isolated system of one neutral rhodium atom and one neutral gold atom, most stable electronic state found, E = 0 for the dissociated atoms / scalar-relativistic PBE0 (remark: not checked against measurements) / interatomic potential at 1.5 Å 27.95 eV / interatomic potential at 1.6 Å 17.28 eV / interatomic potential at 1.8 Å 5.602 eV / interatomic potential at 2 Å 0.637 eV / interatomic potential at 2.2 Å -1.422 eV / interatomic potential at 2.4 Å -2.106 eV
single Ge-for-Rh substitution in the uppermost atomic plane of Rh(111) / RPBE on rescaled rev-vdW-DF2 geometries (remark: the same calculation in rev-vdW-DF2 missed its lab check on pure metals) / reaction energy ΔE for host + Ge(s) → Ge-substituted host + Rh(s) -1.50 eV / ΔE_seg (this site minus the equivalent site at 4.3 Å depth) -0.93 eV
deprotonation of [In(C2H3O2)(H2O)5]²⁺ in water to give [In(C2H3O2)(OH)(H2O)4]⁺ and H⁺, ligand, in any protonation state: acetate / r2SCAN-D4/SMD//B3LYP-D4 with no outer waters and a literature proton hydration energy (remark: the same calculation in ωB97M-V/SMD missed its lab check; the method's mean absolute error on like measurements is 4.0 log units) / −log₁₀ K_a (T = 25 °C) 1.2
bixbyite In2O3 (Ia-3), Sc on In's site, charge 0, on the In site with 6 O at 2.13 to 2.23 Å, atom: O with 3 In at 2.13 to 2.20 Å and 1 Sc at 2.20 Å, 2.2 Å from the defect / PBEsol ΔSCF on r2SCAN geometries (remark: such values missed their lab check) / change in oxygen 1s binding energy from its perfect-crystal value -0.11 eV
adlayer of RuCp on Ru(10-11), surface cell area 1.59 nm² / RPBE//rev-vdW-DF2 (remark: not checked against measurements) / average formation energy per adsorbate at a coverage of 4.4 nm⁻², relative to bulk Ru and gas-phase CH4 and H2 6.81 eV
amorphous Al2O3 surface bearing 7.2 OH groups per nm², reaction O-H* + MoO2Br2 → O-MoO2Br* + HBr at a full inhibitor layer of aniline (bound by aniline + OH* → C6H6N* + H2O; 4.5 per nm²), 1.11 nm² supercell / rev-vdW-DF2//r2SCAN+rVV10 (remark: not checked against measurements; one patch of a glass that a learned potential made; the slab has a lower form) / ΔE_rxn (separated reactants → separated products) 0.83 eV
gaseous Ir(CO)(PMe3), name: carbonyl(trimethylphosphine)iridium / ωB97X-D3(BJ) / Hirshfeld partial charge on iridium -0.23 e / net Hirshfeld charge on coordinated CO -0.06 e / Hirshfeld charge on the trimethylphosphine ligand 0.29 e / net Hirshfeld spin population at the Ir site 1.02 / unpaired spin population on the carbon monoxide ligand from Hirshfeld analysis -0.03 / spin population on PMe₃ (Hirshfeld) 0.01
phosphosilicate glass (P/Si molar ratio 0.125, simulated as Si32P4O74), reaction Si-O + H2 → Si-H + H-O of one molecule with one Si-O bond, single site chosen for a low-energy product: bond length 1.63 Å, Si under attack with 4 O neighbors, departing O with 2 Si neighbors and a bond angle of 156° / rev-vdW-DF2 on r2SCAN+rVV10 geometries (remark: not checked against measurements; the glass is a bond-switching model) / E(pre-reaction complex) − E(empty glass) − E(free molecule) 0.32 eV
CoNbSi (Pnma, #62), crystal structure from r2SCAN, cell edges b, a, c in order of increasing length / r2SCAN+SOC / ⟨v_F⟩ 2.38 ×10⁵ m/s
an isolated pair of neutral Mn and Nb atoms, lowest electronic state found, head-on collision, by centre-of-mass energy / scalar-relativistic PBE0 (remark: not checked against measurements) / closest-approach distance at 1 eV 1.602 Å / closest-approach distance at 3 eV 1.509 Å / closest-approach distance at 10 eV 1.364 Å / closest-approach distance at 30 eV 1.199 Å / closest-approach distance at 100 eV 0.988 Å / closest-approach distance at 300 eV 0.793 Å
Si–Si bond rupture in aqueous medium with HF as the etching species (silicon represented by the cluster Si(OH)3–SiH3), 2 added explicit waters, c(etchant) = 1 mol/L, along the associative path / DLPNO-CCSD(T)/CBS//B3LYP-D4 plus ωB97M-V/SMD solvation (remark: this method missed its lab check) / Gibbs free energy of association of the separated reactants into the reactant complex at 25 °C 24.3 kJ/mol / ΔG‡(TS1) relative to separated reactants (Si–F formation + 2 H transfers, 25 °C) 68.6 kJ/mol / ΔG(INT) vs. separated reactants (adduct, 25 °C) 62.3 kJ/mol / ΔG(TS2) vs. separated reactants (Si–Si cleavage, 2 H transfers, 25 °C) 95.5 kJ/mol / free energy of the product complex with respect to the isolated reactants at 25 °C -118.0 kJ/mol
an adlayer of NH3 on Al-terminated RuAl(100), 1.07 nm² cell / rev-vdW-DF2 / WF at 0.9 per nm² 2.62 eV / layer-averaged Bader charge of the adsorbates at a surface density of 0.9 nm⁻² -0.08 e / WF at 3.7 per nm² 2.39 eV / layer-averaged Bader charge of the adsorbates at a surface density of 3.7 nm⁻² -0.21 e